First-principles data

[r2SCAN] Co-decorated Σ11 (332)[1-10] STGB of FCC Cu, on Cu sites, solute coverage 0.83 atoms/nm² (remark: the solute's site lies off the boundary plane): nearest-neighbor Co-Cu distance (shortest) = 2.49 Å, normal expansion relative to the clean grain boundary = 0.00 Å